| Formula | Symmetry | Functional | Result |
|---|---|---|---|
| Pd<sub>3</sub>TlK<sub>3</sub>O<sub>8</sub> | C2/m | r2SCAN | number of electrons in occupied 3p states per K atom 5.9; occupied K 3p band center relative to the valence band maximum -13.88 eV; number of electrons in occupied 6s states per Tl atom 1.0; occupied Tl 6s band center relative to the valence band maximum -5.82 eV; number of electrons in occupied 6p states per Tl atom 0.7; occupied Tl 6p band center relative to the valence band maximum -4.06 eV |
| AlTa<sub>2</sub>HfC<sub>2</sub> | P6<sub>3</sub>/mmc | r2SCAN | number of electrons in occupied 5d states per Hf atom 2.9; number of electrons in occupied 5d states per Ta atom 3.9; E<sub>F</sub>-referenced center of mass of the occupied Ta 5d partial DOS -3.29 eV; number of electrons in occupied 3p states per Al atom 2.2; E<sub>F</sub>-referenced center of mass of the occupied Al 3p partial DOS -3.22 eV; number of electrons in occupied 2p states per C atom 3.3 |
| BiAu<sub>8</sub>Sr<sub>2</sub> | C2/m | r2SCAN | number of electrons in occupied 5d states per Au atom 9.8; E<sub>F</sub>-referenced center of mass of the occupied Au 5d partial DOS -4.25 eV; number of electrons in occupied 6s states per Bi atom 1.9; E<sub>F</sub>-referenced center of mass of the occupied Bi 6s partial DOS -10.97 eV; number of electrons in occupied 6p states per Bi atom 3.4; E<sub>F</sub>-referenced center of mass of the occupied Bi 6p partial DOS -3.52 eV |
| C<sub>18</sub>H<sub>12</sub>F<sub>4</sub>MnN<sub>2</sub>O<sub>6</sub> | P-1 | r²SCAN+rVV10 | number of electrons in occupied 2p states per C atom 2.4; occupied C 2p band center relative to the valence band maximum -6.35 eV; number of electrons in occupied 2p states per O atom 4.8; occupied O 2p band center relative to the valence band maximum -5.17 eV; number of electrons in occupied 2p states per F atom 5.0; occupied F 2p band center relative to the valence band maximum -7.35 eV |